First-principles data

crystal & space group & theory & result \\
\hline
ordered Mg$_{0.5}$Cd$_{0.5}$Te$_{0.5}$Se$_{0.5}$ & R3m, #160 & r²SCAN+rVV10 & energy above hull 72 meV/atom; cohesive energy 3.01 eV/atom; density 4.69 g/cm³; formation energy with spin-orbit coupling -0.918 eV/atom \\
Hf1 Se3 Tl2 & P2$_{1}$/m, #11 & r²SCAN+rVV10 & rms displacement along one axis at 0 K (Tl) 0.046 Å; rms displacement along one axis at 0 K (Hf) 0.035 Å; rms displacement along one axis at 0 K (Se) 0.044 Å \\